Relaxed structures from a DFT study of Au on Ag's site at the 1/2⟨110⟩ edge dislocation in Ag (Fm-3m)

They can include metastable forms and reference structures, such as a clean host or a free molecule. Learned potentials proposed many of the starting structures, and made any amorphous part.

The defect in the dipole's cell (Ag743Au), relaxed in PBEsol with the first 504 atoms held:
744
Lattice="44.7243 0 0 0.0742 28.0606 2.4825 0 0 9.93" pbc="T T T"
Ag 2.851 1.278 0.74
Ag 17.828 1.309 0.727
Ag 5.831 1.37 0.713
Ag 8.823 1.406 0.7
Ag 11.834 1.407 0.698
Ag 14.84 1.382 0.706
Ag 21.371 8.113 0.733
Ag 35.686 0.871 0.828
Ag 38.652 0.923 0.821
Ag 41.619 1.02 0.801
Ag 44.594 1.149 0.772
Ag 20.813 1.187 0.76
Ag 2.205 8.219 0.763
Ag 18.615 8.267 0.823
Ag 4.942 8.344 0.886
Ag 15.89 8.344 0.969
Ag 7.666 8.354 1.034
Ag 10.408 8.318 1.119
Ag 13.159 8.323 1.093
Ag 7.291 3.689 1.427
Ag 10.323 3.689 1.405
Ag 13.361 3.683 1.412
Ag 16.388 3.652 1.448
Ag 22.384 3.413 1.539
Ag 1.283 3.509 1.516
Ag 19.396 3.549 1.497
Ag 4.277 3.631 1.471
Ag 34.165 10.188 1.512
Ag 36.99 10.206 1.524
Ag 39.812 10.262 1.542
Ag 28.304 3.215 1.581
Ag 31.247 3.175 1.585
Ag 34.188 3.17 1.587
Ag 37.128 3.201 1.586
Ag 25.353 3.294 1.567
Ag 40.073 3.27 1.574
Ag 43.03 3.377 1.551
Ag 42.62 10.367 1.566
Ag 0.684 10.513 1.605
Ag 20.121 10.562 1.635
Ag 39.712 17.345 1.584
Ag 3.462 10.659 1.667
Ag 6.243 10.733 1.748
Ag 17.342 10.686 1.708
Ag 42.49 17.479 1.653
Ag 0.55 17.631 1.697
Ag 3.353 17.748 1.724
Ag 6.171 17.817 1.743
Ag 14.646 17.824 1.748
Ag 9.02 10.729 1.817
Ag 11.79 10.718 1.832
Ag 14.562 10.723 1.789
Ag 8.997 17.844 1.758
Ag 11.822 17.844 1.761
Ag 8.808 5.973 2.09
Ag 11.844 5.965 2.076
Ag 14.892 5.957 2.115
Ag 17.975 5.896 2.209
Ag 5.738 5.956 2.161
Ag 41.464 5.625 2.344
Ag 23.972 5.651 2.331
Ag 44.409 5.737 2.311
Ag 21.005 5.773 2.288
Ag 2.676 5.865 2.253
Ag 29.819 5.511 2.363
Ag 32.726 5.492 2.366
Ag 35.631 5.503 2.367
Ag 38.542 5.545 2.361
Ag 26.904 5.562 2.354
Ag 38.371 12.588 2.378
Ag 41.173 12.672 2.41
Ag 43.964 12.809 2.443
Ag 7.437 27.154 2.445
Ag 10.408 27.176 2.444
Ag 13.383 27.163 2.445
Ag 2.026 12.96 2.481
Ag 4.818 13.067 2.527
Ag 40.976 19.775 2.482
Ag 40.269 26.726 2.541
Ag 43.249 26.849 2.509
Ag 1.503 26.981 2.479
Ag 4.472 27.089 2.455
Ag 16.354 27.112 2.452
Ag 7.614 13.105 2.576
Ag 10.404 13.104 2.605
Ag 13.193 13.098 2.594
Ag 15.985 13.076 2.55
Ag 43.745 19.926 2.555
Ag 1.839 20.052 2.575
Ag 4.688 20.14 2.578
Ag 7.549 20.188 2.581
Ag 10.413 20.203 2.584
Ag 13.275 20.193 2.583
Ag 37.287 26.649 2.564
Ag 1.36 1.215 3.238
Ag 4.34 1.331 3.207
Ag 19.32 1.252 3.226
Ag 7.325 1.394 3.187
Ag 10.328 1.41 3.181
Ag 13.339 1.399 3.183
Ag 16.335 1.353 3.197
Ag 31.307 7.837 3.17
Ag 34.17 7.833 3.171
Ag 25.595 7.933 3.179
Ag 28.447 7.867 3.174
Ag 37.033 7.854 3.174
Ag 39.893 7.911 3.177
Ag 22.768 8.042 3.195
Ag 42.737 8.008 3.181
Ag 0.821 8.142 3.21
Ag 39.749 14.986 3.238
Ag 34.2 0.86 3.31
Ag 37.169 0.891 3.308
Ag 40.134 0.966 3.295
Ag 43.105 1.082 3.269
Ag 19.987 8.192 3.252
Ag 3.578 8.291 3.299
Ag 42.539 15.107 3.282
Ag 0.601 15.26 3.319
Ag 17.251 8.322 3.375
Ag 6.304 8.363 3.445
Ag 3.395 15.386 3.351
Ag 6.198 15.457 3.383
Ag 9.004 15.478 3.409
Ag 11.808 15.476 3.415
Ag 14.612 15.46 3.395
Ag 0.195 22.325 3.434
Ag 3.134 22.431 3.405
Ag 6.052 22.502 3.391
Ag 8.961 22.537 3.387
Ag 11.866 22.54 3.388
Ag 14.774 22.515 3.392
Ag 14.527 8.338 3.522
Ag 41.941 22.197 3.485
Ag 9.034 8.334 3.572
Ag 11.785 8.315 3.603
Ag 38.895 22.092 3.571
Ag 5.781 3.67 3.93
Ag 8.806 3.692 3.894
Ag 11.843 3.686 3.887
Ag 14.876 3.675 3.91
Ag 23.871 3.349 4.037
Ag 41.549 3.32 4.047
Ag 44.516 3.442 4.017
Ag 20.892 3.481 4.002
Ag 2.778 3.575 3.977
Ag 17.894 3.609 3.955
Ag 35.578 10.193 3.999
Ag 38.402 10.228 4.015
Ag 41.218 10.309 4.035
Ag 26.83 3.249 4.058
Ag 29.776 3.19 4.066
Ag 32.718 3.168 4.068
Ag 35.658 3.181 4.069
Ag 38.599 3.23 4.064
Ag 44.016 10.436 4.065
Ag 2.073 10.59 4.115
Ag 41.101 17.405 4.104
Ag 18.733 10.634 4.151
Ag 4.852 10.708 4.189
Ag 15.952 10.715 4.233
Ag 43.88 17.557 4.16
Ag 1.949 17.695 4.195
Ag 4.76 17.789 4.216
Ag 7.584 17.835 4.234
Ag 10.41 17.846 4.244
Ag 13.234 17.837 4.239
Ag 43.327 24.556 4.23
Ag 1.575 24.684 4.197
Ag 4.529 24.784 4.176
Ag 7.472 24.844 4.168
Ag 16.298 24.805 4.175
Ag 10.412 24.866 4.168
Ag 13.353 24.854 4.169
Ag 7.633 10.738 4.27
Ag 10.406 10.721 4.314
Ag 13.175 10.72 4.3
Ag 40.337 24.427 4.273
Ag 16.433 5.937 4.64
Ag 7.278 5.972 4.6
Ag 10.327 5.968 4.559
Ag 13.363 5.963 4.571
Ag 19.499 5.839 4.736
Ag 4.199 5.92 4.693
Ag 28.363 5.532 4.842
Ag 31.273 5.498 4.847
Ag 34.178 5.494 4.849
Ag 37.086 5.52 4.848
Ag 25.441 5.602 4.827
Ag 40.001 5.581 4.837
Ag 22.495 5.708 4.795
Ag 42.932 5.678 4.812
Ag 1.173 5.801 4.769
Ag 36.968 12.568 4.845
Ag 39.773 12.623 4.877
Ag 42.57 12.736 4.909
Ag 0.633 12.886 4.944
Ag 39.609 19.711 4.902
Ag 2.988 27.04 4.948
Ag 5.954 27.127 4.931
Ag 14.869 27.143 4.93
Ag 17.839 27.069 4.942
Ag 8.922 27.17 4.926
Ag 11.896 27.174 4.927
Ag 3.421 13.022 4.986
Ag 17.383 13.045 5.007
Ag 6.216 13.094 5.035
Ag 42.354 19.851 5.01
Ag 38.779 26.68 5.037
Ag 41.759 26.784 5.008
Ag 44.739 26.916 4.976
Ag 9.01 13.107 5.078
Ag 11.798 13.101 5.087
Ag 14.588 13.092 5.058
Ag 0.425 19.994 5.052
Ag 3.261 20.101 5.06
Ag 6.118 20.168 5.062
Ag 8.981 20.199 5.065
Ag 11.844 20.201 5.067
Ag 14.705 20.178 5.064
Ag 44.594 1.149 5.736
Ag 20.813 1.187 5.725
Ag 2.851 1.278 5.705
Ag 17.828 1.309 5.692
Ag 5.831 1.37 5.678
Ag 8.823 1.406 5.665
Ag 11.834 1.407 5.663
Ag 14.84 1.382 5.671
Ag 29.877 7.848 5.654
Ag 32.739 7.832 5.652
Ag 35.602 7.84 5.655
Ag 27.019 7.895 5.659
Ag 38.464 7.878 5.658
Ag 24.177 7.982 5.667
Ag 41.318 7.954 5.66
Ag 21.371 8.113 5.698
Ag 44.147 8.07 5.673
Ag 2.206 8.219 5.728
Ag 38.352 14.95 5.695
Ag 41.145 15.039 5.744
Ag 35.686 0.87 5.793
Ag 38.651 0.923 5.786
Ag 41.619 1.02 5.766
Ag 18.615 8.267 5.788
Ag 43.932 15.184 5.784
Ag 1.997 15.329 5.818
Ag 4.796 15.429 5.849
Ag 4.942 8.344 5.851
Ag 15.89 8.344 5.934
Ag 16.013 15.44 5.86
Ag 7.601 15.472 5.88
Ag 10.407 15.479 5.898
Ag 13.21 15.471 5.89
Ag 43.437 22.262 5.939
Ag 1.668 22.382 5.9
Ag 4.594 22.471 5.879
Ag 7.507 22.523 5.871
Ag 10.414 22.542 5.87
Ag 13.32 22.531 5.872
Ag 7.666 8.354 5.999
Ag 40.428 22.137 6.005
Ag 10.408 8.318 6.084
Ag 13.159 8.323 6.058
Ag 4.277 3.631 6.436
Ag 7.291 3.689 6.392
Ag 10.324 3.689 6.37
Ag 13.361 3.683 6.378
Ag 16.388 3.652 6.413
Ag 28.304 3.215 6.546
Ag 25.353 3.294 6.532
Ag 40.073 3.27 6.54
Ag 22.384 3.413 6.504
Ag 43.03 3.377 6.516
Ag 1.283 3.509 6.481
Ag 19.396 3.549 6.462
Ag 34.165 10.188 6.477
Ag 36.99 10.206 6.489
Ag 39.812 10.262 6.507
Ag 42.62 10.367 6.531
Ag 39.712 17.345 6.549
Ag 31.247 3.175 6.55
Ag 34.188 3.17 6.552
Ag 37.128 3.201 6.55
Ag 0.684 10.512 6.57
Ag 20.121 10.562 6.6
Ag 3.462 10.659 6.632
Ag 42.49 17.479 6.618
Ag 8.942 24.859 6.65
Ag 6.243 10.733 6.713
Ag 17.343 10.687 6.673
Ag 0.55 17.631 6.662
Ag 3.353 17.748 6.689
Ag 6.171 17.817 6.708
Ag 8.997 17.844 6.723
Ag 11.822 17.844 6.725
Ag 14.646 17.824 6.713
Ag 41.834 24.489 6.733
Ag 0.092 24.622 6.695
Ag 3.054 24.738 6.667
Ag 6.001 24.819 6.653
Ag 14.825 24.834 6.654
Ag 11.883 24.864 6.651
Ag 9.02 10.73 6.781
Ag 11.79 10.718 6.797
Ag 14.563 10.723 6.754
Ag 38.835 24.379 6.779
Ag 11.843 5.965 7.041
Ag 5.738 5.956 7.126
Ag 8.807 5.973 7.055
Ag 14.893 5.957 7.08
Ag 2.676 5.865 7.218
Ag 17.974 5.896 7.174
Ag 29.819 5.511 7.328
Ag 32.726 5.492 7.331
Ag 35.631 5.503 7.332
Ag 38.542 5.546 7.326
Ag 26.904 5.562 7.319
Ag 41.464 5.625 7.309
Ag 23.972 5.651 7.296
Ag 44.409 5.737 7.276
Ag 21.005 5.773 7.252
Ag 38.371 12.589 7.343
Ag 41.173 12.673 7.375
Ag 43.964 12.809 7.408
Ag 2.026 12.96 7.446
Ag 40.976 19.775 7.447
Ag 1.503 26.981 7.444
Ag 4.472 27.089 7.42
Ag 16.354 27.112 7.416
Ag 7.437 27.154 7.41
Ag 10.408 27.176 7.409
Ag 13.383 27.163 7.411
Ag 4.818 13.067 7.492
Ag 7.614 13.105 7.541
Ag 15.985 13.076 7.515
Ag 43.745 19.926 7.52
Ag 1.839 20.052 7.54
Ag 4.688 20.14 7.543
Ag 7.549 20.188 7.546
Ag 10.413 20.203 7.549
Ag 13.275 20.193 7.548
Ag 37.287 26.649 7.529
Ag 40.269 26.726 7.506
Ag 43.249 26.849 7.474
Ag 10.404 13.104 7.57
Ag 13.192 13.098 7.559
Ag 10.327 1.41 8.146
Ag 13.339 1.398 8.148
Ag 31.307 7.837 8.135
Ag 34.17 7.833 8.136
Ag 25.595 7.933 8.144
Ag 28.447 7.867 8.139
Ag 37.033 7.854 8.139
Ag 39.893 7.911 8.141
Ag 42.737 8.008 8.146
Ag 43.105 1.082 8.234
Ag 1.36 1.215 8.203
Ag 4.34 1.331 8.172
Ag 19.32 1.252 8.191
Ag 7.325 1.394 8.152
Ag 16.335 1.353 8.162
Ag 22.768 8.043 8.16
Ag 0.821 8.142 8.175
Ag 19.987 8.192 8.217
Ag 39.749 14.986 8.203
Ag 42.539 15.107 8.247
Ag 34.2 0.86 8.275
Ag 37.169 0.891 8.273
Ag 40.134 0.966 8.26
Ag 3.578 8.291 8.264
Ag 17.251 8.322 8.34
Ag 0.601 15.26 8.284
Ag 3.395 15.386 8.316
Ag 6.198 15.457 8.348
Ag 6.304 8.363 8.41
Ag 9.004 15.478 8.374
Ag 11.808 15.476 8.38
Ag 14.612 15.46 8.36
Ag 41.941 22.198 8.45
Ag 0.196 22.325 8.399
Ag 3.134 22.43 8.37
Ag 6.052 22.502 8.356
Ag 8.961 22.537 8.352
Ag 11.866 22.54 8.353
Ag 14.774 22.515 8.357
Ag 9.034 8.333 8.537
Ag 14.527 8.338 8.487
Ag 38.895 22.092 8.536
Ag 11.785 8.315 8.568
Ag 2.778 3.575 8.942
Ag 17.894 3.609 8.92
Ag 5.782 3.67 8.895
Ag 8.805 3.692 8.86
Ag 11.843 3.686 8.852
Ag 14.877 3.675 8.874
Ag 26.83 3.249 9.023
Ag 29.776 3.19 9.031
Ag 32.718 3.168 9.033
Ag 35.658 3.181 9.034
Ag 38.599 3.23 9.029
Ag 23.871 3.349 9.002
Ag 41.55 3.319 9.012
Ag 44.516 3.442 8.982
Ag 20.893 3.481 8.967
Ag 35.578 10.193 8.964
Ag 38.402 10.228 8.98
Ag 41.218 10.309 9
Ag 44.016 10.436 9.03
Ag 2.073 10.59 9.08
Ag 18.732 10.634 9.116
Ag 41.101 17.405 9.068
Ag 43.88 17.557 9.124
Ag 4.529 24.783 9.141
Ag 7.472 24.844 9.133
Ag 16.298 24.805 9.14
Ag 10.413 24.866 9.133
Ag 13.353 24.854 9.134
Ag 4.852 10.708 9.154
Ag 7.633 10.737 9.235
Ag 15.952 10.715 9.198
Ag 1.949 17.695 9.159
Ag 4.761 17.789 9.18
Ag 7.584 17.835 9.198
Ag 10.41 17.847 9.208
Ag 13.234 17.837 9.203
Ag 40.337 24.427 9.238
Ag 43.327 24.556 9.195
Ag 1.575 24.684 9.162
Ag 10.405 10.721 9.279
Ag 13.175 10.721 9.265
Ag 10.328 5.968 9.524
Ag 13.363 5.963 9.535
Ag 16.434 5.937 9.606
Ag 7.278 5.973 9.566
Ag 1.173 5.801 9.734
Ag 19.5 5.839 9.701
Ag 4.199 5.92 9.658
Ag 28.363 5.532 9.807
Ag 31.273 5.498 9.812
Ag 34.178 5.494 9.814
Ag 37.086 5.52 9.813
Ag 25.441 5.602 9.792
Ag 40.001 5.581 9.802
Ag 22.495 5.708 9.76
Ag 42.932 5.678 9.777
Ag 36.968 12.568 9.81
Ag 39.773 12.623 9.842
Ag 42.57 12.736 9.874
Ag 0.633 12.886 9.909
Ag 39.609 19.711 9.866
Ag 44.739 26.916 9.94
Ag 2.988 27.04 9.912
Ag 5.954 27.127 9.895
Ag 14.869 27.143 9.894
Ag 17.839 27.069 9.906
Ag 8.921 27.17 9.89
Ag 11.896 27.174 9.892
Ag 3.421 13.022 9.951
Ag 17.383 13.045 9.972
Ag 6.216 13.094 10
Ag 9.01 13.106 10.043
Ag 14.588 13.092 10.023
Ag 42.354 19.851 9.974
Ag 0.425 19.994 10.016
Ag 3.261 20.101 10.024
Ag 6.118 20.168 10.026
Ag 8.981 20.199 10.029
Ag 11.844 20.201 10.031
Ag 14.705 20.178 10.028
Ag 38.779 26.68 10.001
Ag 41.759 26.784 9.972
Ag 11.798 13.101 10.052
Ag 29.877 7.848 10.619
Ag 32.739 7.832 10.617
Ag 35.602 7.84 10.62
Ag 27.019 7.895 10.624
Ag 38.464 7.878 10.623
Ag 24.177 7.982 10.632
Ag 41.318 7.954 10.625
Ag 44.147 8.07 10.638
Ag 38.352 14.95 10.66
Ag 41.145 15.039 10.708
Ag 43.932 15.184 10.748
Ag 1.997 15.329 10.782
Ag 4.796 15.429 10.813
Ag 16.014 15.439 10.824
Ag 7.601 15.472 10.844
Ag 4.595 22.471 10.843
Ag 7.507 22.523 10.835
Ag 10.414 22.542 10.834
Ag 13.32 22.531 10.836
Ag 10.406 15.479 10.862
Ag 13.21 15.471 10.854
Ag 43.437 22.262 10.903
Ag 1.668 22.382 10.864
Ag 40.428 22.137 10.969
Ag 3.054 24.739 11.631
Ag 6.002 24.819 11.617
Ag 14.825 24.834 11.618
Ag 8.943 24.859 11.614
Ag 11.883 24.864 11.615
Ag 38.835 24.379 11.743
Ag 41.834 24.489 11.697
Ag 0.092 24.622 11.659
Ag 26.769 0.944 0.816
Ag 29.738 0.881 0.825
Ag 32.713 0.858 0.827
Ag 23.795 1.053 0.792
Ag 28.517 10.22 1.529
Ag 31.34 10.193 1.513
Ag 25.702 10.288 1.553
Ag 22.903 10.406 1.585
Ag 25.831 17.369 1.583
Ag 23.053 17.515 1.651
Ag 20.267 17.664 1.695
Ag 17.464 17.768 1.725
Ag 32.772 19.719 2.149
Ag 30.032 19.703 2.206
Ag 35.52 19.69 2.205
Ag 32.762 12.555 2.338
Ag 35.566 12.558 2.349
Au 27.301 19.694 2.344
Ag 38.247 19.675 2.345
Ag 27.155 12.609 2.386
Ag 29.958 12.568 2.353
Ag 24.356 12.706 2.421
Ag 21.567 12.853 2.457
Ag 18.779 12.996 2.5
Ag 24.565 19.809 2.477
Ag 21.802 19.961 2.549
Ag 25.291 26.755 2.534
Ag 22.305 26.886 2.5
Ag 19.326 27.015 2.47
Ag 18.983 20.079 2.571
Ag 16.135 20.155 2.579
Ag 31.277 26.63 2.571
Ag 34.29 26.625 2.573
Ag 28.277 26.665 2.56
Ag 28.583 14.947 3.192
Ag 31.375 14.932 3.154
Ag 34.162 14.928 3.152
Ag 36.954 14.932 3.188
Ag 25.787 15.012 3.243
Ag 28.253 0.906 3.305
Ag 31.225 0.865 3.309
Ag 25.283 0.993 3.288
Ag 22.305 1.118 3.259
Ag 22.998 15.144 3.286
Ag 20.211 15.297 3.323
Ag 17.415 15.406 3.359
Ag 20.629 22.358 3.429
Ag 17.691 22.455 3.403
Ag 23.605 22.233 3.478
Ag 26.653 22.119 3.56
Ag 29.751 22.076 3.659
Ag 32.781 22.068 3.679
Ag 35.819 22.06 3.654
Ag 32.774 17.315 3.921
Ag 35.543 17.3 3.949
Ag 27.108 10.248 4.023
Ag 29.928 10.203 4.002
Ag 32.752 10.188 3.993
Ag 24.3 10.341 4.05
Ag 27.222 17.329 4.027
Ag 30.005 17.305 3.954
Ag 38.322 17.309 4.025
Ag 21.511 10.482 4.09
Ag 24.439 17.435 4.105
Ag 21.662 17.594 4.158
Ag 18.868 17.723 4.194
Ag 16.056 17.801 4.219
Ag 22.223 24.592 4.223
Ag 19.252 24.716 4.191
Ag 34.301 24.343 4.347
Ag 28.23 24.367 4.313
Ag 31.266 24.352 4.347
Ag 37.329 24.351 4.318
Ag 25.22 24.455 4.265
Ag 31.399 19.714 4.647
Ag 34.15 19.71 4.646
Ag 31.36 12.559 4.825
Ag 34.163 12.554 4.823
Ag 28.665 19.69 4.754
Ag 36.886 19.673 4.752
Ag 28.556 12.584 4.851
Ag 25.754 12.651 4.886
Ag 22.961 12.776 4.921
Ag 25.938 19.739 4.899
Ag 20.174 12.929 4.96
Ag 23.193 19.886 5.005
Ag 20.397 20.026 5.046
Ag 29.773 26.642 5.05
Ag 26.783 26.703 5.031
Ag 23.799 26.816 4.999
Ag 20.814 26.953 4.967
Ag 17.561 20.123 5.058
Ag 32.785 26.626 5.056
Ag 35.792 26.632 5.052
Ag 32.768 14.931 5.631
Ag 35.557 14.927 5.649
Ag 29.98 14.936 5.653
Ag 27.185 14.974 5.699
Ag 24.391 15.072 5.749
Ag 26.768 0.944 5.78
Ag 29.738 0.881 5.79
Ag 32.713 0.858 5.792
Ag 23.795 1.052 5.757
Ag 21.605 15.223 5.788
Ag 18.814 15.359 5.824
Ag 22.111 22.297 5.932
Ag 19.157 22.411 5.896
Ag 16.231 22.489 5.878
Ag 25.123 22.168 5.997
Ag 28.202 22.087 6.098
Ag 37.354 22.066 6.101
Ag 31.264 22.07 6.158
Ag 34.296 22.063 6.155
Ag 31.388 17.314 6.412
Ag 34.157 17.309 6.41
Ag 28.517 10.221 6.494
Ag 31.34 10.193 6.478
Ag 25.702 10.289 6.518
Ag 28.614 17.313 6.466
Ag 36.931 17.296 6.466
Ag 25.831 17.374 6.548
Ag 22.903 10.407 6.55
Ag 23.053 17.515 6.617
Ag 20.267 17.664 6.66
Ag 17.464 17.768 6.69
Ag 23.719 24.522 6.724
Ag 20.735 24.657 6.688
Ag 17.773 24.765 6.664
Ag 32.782 24.347 6.833
Ag 35.817 24.342 6.819
Ag 26.723 24.404 6.773
Ag 29.745 24.354 6.816
Ag 32.774 19.719 7.114
Ag 30.025 19.702 7.17
Ag 35.521 19.691 7.17
Ag 29.958 12.568 7.318
Ag 32.761 12.556 7.303
Ag 35.566 12.558 7.314
Ag 27.3 19.698 7.308
Ag 38.247 19.675 7.31
Ag 27.155 12.611 7.351
Ag 24.356 12.706 7.387
Ag 21.567 12.853 7.423
Ag 24.572 19.808 7.442
Ag 19.326 27.015 7.436
Ag 18.779 12.996 7.465
Ag 21.801 19.96 7.513
Ag 18.982 20.079 7.536
Ag 16.134 20.155 7.544
Ag 31.277 26.63 7.536
Ag 34.29 26.625 7.538
Ag 28.277 26.665 7.526
Ag 25.29 26.754 7.498
Ag 22.306 26.885 7.465
Ag 31.374 14.934 8.119
Ag 34.162 14.928 8.118
Ag 22.304 1.118 8.224
Ag 28.583 14.948 8.156
Ag 36.954 14.932 8.153
Ag 25.787 15.013 8.207
Ag 28.253 0.906 8.269
Ag 31.225 0.865 8.273
Ag 25.283 0.993 8.253
Ag 22.998 15.145 8.252
Ag 20.211 15.297 8.288
Ag 17.415 15.406 8.324
Ag 23.606 22.231 8.44
Ag 20.629 22.358 8.394
Ag 17.692 22.455 8.368
Ag 26.654 22.12 8.528
Ag 29.737 22.072 8.619
Ag 32.78 22.068 8.644
Ag 35.82 22.06 8.618
Ag 30.001 17.311 8.916
Ag 32.772 17.315 8.886
Ag 35.543 17.3 8.914
Ag 27.108 10.249 8.987
Ag 29.928 10.203 8.967
Ag 32.752 10.188 8.958
Ag 24.3 10.341 9.015
Ag 27.222 17.328 8.987
Ag 38.322 17.309 8.99
Ag 21.511 10.483 9.055
Ag 24.443 17.438 9.067
Ag 21.662 17.593 9.123
Ag 18.868 17.723 9.159
Ag 16.056 17.801 9.185
Ag 25.217 24.458 9.229
Ag 22.224 24.591 9.187
Ag 19.252 24.715 9.156
Ag 31.263 24.348 9.311
Ag 34.301 24.343 9.312
Ag 28.23 24.366 9.282
Ag 37.329 24.351 9.283
Ag 31.397 19.716 9.609
Ag 34.15 19.71 9.611
Ag 28.661 19.687 9.716
Ag 36.886 19.673 9.717
Ag 28.556 12.584 9.816
Ag 31.36 12.561 9.79
Ag 34.163 12.554 9.788
Ag 25.754 12.651 9.851
Ag 22.961 12.777 9.887
Ag 20.174 12.929 9.925
Ag 25.935 19.742 9.862
Ag 20.815 26.952 9.932
Ag 23.191 19.886 9.967
Ag 20.396 20.025 10.011
Ag 17.561 20.122 10.023
Ag 29.774 26.642 10.015
Ag 32.783 26.625 10.02
Ag 35.791 26.631 10.017
Ag 26.783 26.703 9.996
Ag 23.798 26.818 9.964
Ag 29.979 14.939 10.617
Ag 32.768 14.931 10.595
Ag 35.557 14.927 10.614
Ag 27.185 14.971 10.664
Ag 24.392 15.074 10.714
Ag 21.605 15.223 10.753
Ag 18.814 15.359 10.788
Ag 16.231 22.489 10.843
Ag 22.11 22.297 10.897
Ag 19.157 22.411 10.861
Ag 25.108 22.174 10.957
Ag 28.199 22.085 11.065
Ag 31.264 22.07 11.119
Ag 34.297 22.063 11.12
Ag 37.354 22.066 11.066
Ag 28.614 17.309 11.432
Ag 31.388 17.314 11.377
Ag 34.157 17.309 11.375
Ag 36.931 17.296 11.431
Ag 17.773 24.765 11.629
Ag 26.719 24.403 11.736
Ag 23.716 24.525 11.691
Ag 20.735 24.657 11.652
Ag 32.782 24.347 11.797
Ag 35.816 24.342 11.784
Ag 29.744 24.352 11.781
